Compound	Space group	Case	Method	Remark	Result
monoclinic HfO2	-	hafnium self-interstitial, net spin 1 μB at charge +1 and 0 μB at charge 0, in a metastable form at charge +1	HSE	such energies were too low in their lab check	photon energy of vertical emission on electron capture at charge +1, if radiative 0.36 eV; vertical excitation energy from the defect level to the CBM, initial charge state 0 1.84 eV
diamond cubic Si	Fd-3m	substitutional manganese dopant, net spin 2 μB at charge +1 and 3 μB at charge 0	HSE	may be a broken-symmetry spin state; such energies were too low in their lab check	photon energy of vertical emission on electron capture at charge +1, if radiative 0.77 eV; vertical excitation energy from the defect level to the CBM, initial charge state 0 0.98 eV; vertical emission energy for radiative capture of a hole by the defect in charge state 0 0.16 eV; Franck-Condon photoionization energy for hole release from charge +1 0.37 eV
3C-CSi	-	vacancy on the silicon sublattice, net spin 1 μB at charge +1 and 0 μB at charge 0	HISS	the same atoms are lower as another defect; may be a broken-symmetry spin state; the spin is unsure; such values missed their lab check	photon energy of vertical emission on electron capture at charge +1, if radiative 2.27 eV; Franck-Condon photoionization energy for hole release from charge +1 0.48 eV
beta-N4Si3	P63/m	vacancy on the silicon sublattice, net spin 1 μB at charge -1 and 0 μB at charge -2	r²SCAN	such energies were too low in their lab check	photon energy of vertical emission on electron capture at charge -1, if radiative 2.99 eV; Franck-Condon photoionization energy for hole release from charge -1 2.00 eV